Task: estimate the LAK on r2SCAN geometries result for an H atom (neighbours Ga at 1.67 Å (which has 4 O), Ga at 1.81 Å (4 O); nearest O at 2.28 and 2.35 Å) at interstitial H (charge -1; as H on metal; nearest metals Ga at 1.7 Å, Ga at 1.8 Å, Ga at 2.5 Å, In at 2.8 Å and Ga at 3.2 Å) in a-InGaZnO4 obtained at a quenching rate of 270 K ps⁻¹ (remark: such values missed their lab check, which had only other elements; a learned potential made the glass; usually not the lowest form at this charge; includes a lasting rearrangement of the glass).
Answer: quadrupole coupling C_Q of ²H 0.055 MHz and field-gradient asymmetry η 0.68

Task: estimate the BEEF-vdW on rescaled rev-vdW-DF2 geometries result for subsurface O_i in Al3Ti(110) (Al termination) (1.4 O/nm², most stable site at a depth of 2.15–5 Å) (remark: the same calculation in rev-vdW-DF2 missed its lab check on pure metals).
Answer: absorption energy (O taken from gaseous H2O minus H2, negative if exothermic) -0.07 eV and energy relative to O on the surface 1.80 eV

Task: estimate the optB88-vdW//rev-vdW-DF2 result for *TaCl5 + *SiI3 → *TaCl4 + *SiClI3 on Si-terminated TaSi2(10-12) (remark: the same calculation in rev-vdW-DF2 missed its lab check; further bonds break past the saddle; the top lies below the separated reactants or products).
Answer: activation barrier from the separately adsorbed reactants 0.84 eV

Task: estimate the DFT (r2SCAN) result for an In atom (bonded to 6 O; to 5 O without the defect; 2.99 Å from the defect) at interstitial H (charge -1; as H on metal; nearest metals Ga at 1.8 Å, In at 2.1 Å, Zn at 2.6 Å, Zn at 2.7 Å and In at 3.0 Å) in In-Ga-Zn oxide (amorphous, 2:1:1 metal atomic ratio) (remark: not checked against measurements; a learned potential made the glass; usually not the lowest form at this charge; without the cell's charged background, about 0.2 eV higher per unit of positive charge; with the core hole its sign may differ).
Answer: initial-state In 1s binding-energy shift (relative to its element's mean in the defect-free film) -0.06 eV and initial-state In 1s binding-energy shift (relative to the same atom without the defect) -0.10 eV

Task: estimate the r2SCAN+rVV10 result for ethylene glycol adsorbed on bare Cu(111) (coverage 1.14 per nm², intact) (remark: this method missed its lab check).
Answer: adsorption energy (negative if bound) -0.81 eV

Task: estimate the LAK + Landauer transport result for the two-terminal structure with fcc Rh(111) leads joined by a bcc W(110) film of 7 atomic layers (bottom-up layer order, 6:5:6 surface meshes in the common cell, largest strain 2.6%, in-plane misorientation of close-packed rows 19° between layers 1 and 2 and 19° between layers 2 and 3, twinned electrodes) (remark: the same calculation in r2SCAN missed its lab check on sharp joins of pure metals; an idealized interface).
Answer: specific resistance 2.62 fΩ m², mean electron reflection probability 85.5 % and Landauer conductance per area 0.3268 ×10¹⁵ S/m²

Task: estimate the HSE06-D3(BJ)//r2SCAN+rVV10 with a CCSD(T) cluster correction result for the etch step (*Si)GeCl3 + H(g) → *Si• + GeHCl3(g) (H• breaking the last Ge-Si back bond, from the Ge side) on Si(111) capped by a monolayer of H, one on each topmost Si (1.15 nm^2 surface supercell) (remark: this method missed its lab check on barriers; its electronic state is in doubt; semilocal DFT tends to lower or remove radicals' barriers; the saddle covers only a later part of the step; the saddle covers only part of the step).
Answer: reverse barrier (from the adsorbed products) 0.94 eV

Q: What does LC-ωPBE-D3(BJ)/SMD//B3LYP-D4 give for the aqueous cleavage of the Si-Ge bond of SiH2(OH)-Ge(GeH3)3 (a cluster model of SiGe) by OH⁻ (3 further explicit waters, etchant at 1 mol/L, associative path) (remark: this method missed its lab check; ωB97M-V's barriers for Ge and SiGe are far above those from measured etch rates)?
A: The Gibbs energy barrier at 25 °C (largest rise from the reactants or any minimum reached first) is 56.1 kJ/mol and the log10 of the Eyring rate per bond in s⁻¹ (25 °C, 1 mol/L of etchant) is 3.0.

Q: What does hybrid DFT (HSE06) give for N replacing O, with added F, close to the interface of the a-SiO2/a-InGaZnO4 heterostructure, model no. 2 (in the amorphous InGaZnO4, 1.5 Å away from interface 1) (remark: one site in one model; this method missed its lab check)?
A: The isotropic N-14 hyperfine coupling of the atom with the most spin (charge state +2) is 43.6 MHz.

Q: What does r2SCAN with half a core hole give for an O atom (neighbours Ga at 1.84 Å (which has 4 O), Ga at 1.87 Å (4 O), Ga at 2.08 Å (5 O); 3.33 Å from the defect) at an O vacancy (charge +2; the missing O was bonded to 3 Ga; nearest metals Ga at 2.2 Å, Ga at 2.3 Å, Ga at 2.7 Å, Ga at 3.3 Å and Ga at 3.8 Å) in Ga2O3 with an amorphous structure (broadening of 1 eV, energy axis shifted so the ZnO peak matches experiment) (remark: such values missed their lab check; a learned potential made the glass)?
A: The onset of the O K-edge absorption (where the cross-section reaches 0.25 Mb) is 532.62 eV, the centroid of the O K-edge absorption (over 528 to 548 eV) is 539.10 eV, the peak energy of the O K-edge absorption (1st of 2 peaks) is 534.8 eV and the peak energy of the O K-edge absorption (2nd of 2 peaks) is 540.7 eV.

Task: estimate the r2SCAN with HSE06 band edges result for a Zn interstitial in orthorhombic tantalum(V) nitride (optimal growth conditions for doping, Zn at 0 eV on a chemical-potential scale where the pure element is 0) (remark: a lower state may be missing; not checked against measurements).
Answer: formation energy with Fermi level at valence band top (charge +2) -2.48 eV and formation energy with Fermi level in mid gap -0.21 eV

Q: What does DFT (PBEsol) give for B3-type ZnO with cation-site occupancies of 8.33% Li and 8.33% In (no applied stress, one SQS realization with cell contents Zn40Li4In4O48) (remark: the same calculation in HSE06 missed its lab check)?
A: The calculated band gap (counting any defect levels) is 0.51 eV.

Q: What does hybrid DFT (HSE06) give for substitutional F on the Se site of freestanding single-layer Janus MoSSe (2H phase) (remark: a charge is only barely stable)?
A: The highest stable charge is 1 e and the lowest stable charge is -1 e.

Task: estimate the r2SCAN with HSE06 band edges result for a Si dopant on an In site in bixbyite indium oxide (8a site, CN = 6 (O), d_avg = 2.18 Å) (remark: a further charge may be stable; this method missed its lab check).
Answer: highest stable charge 1 e and lowest stable charge 0.00 e

Task: estimate the LAK + Boltzmann transport result for fcc Rh(111) with one surface Rh vacancy per cell (cell cross-section parallel to the surface: 100 Å²) (remark: the same calculation in r2SCAN missed its lab check).
Answer: diffuseness 1 - p of electron scattering (share of drift momentum lost, 0 if specular) 0.811, added resistivity times thickness per surface of a thick film 4.20 μΩ cm nm, diffuse-scattering cross-section per defect 15.7 Å² and rise in resistivity times thickness over the clean surface's, scaled to one defect per nm² 0.81 μΩ cm nm

Q: What does RPBE give for Co replacing Si at the coincidence-lattice interface between Si-terminated CoSi2(111) and N-terminated TaN(0001) in the WC structure (0.86 nm² per antisite atom, 7:12 surface unit cells, rotation angle 10.9°, misfit strains of -2.2% and -2.2% taken up by TaN) (remark: not checked against measurements; an idealized interface, with no sites tried inside the TaN; a lower structure may exist; the clean interface may be only metastable; the antisite atom relaxes over 1 Å off that site)?
A: The segregation energy from a substitutional site in bulk CoSi2 (negative if bound) (most stable site) is -0.54 eV.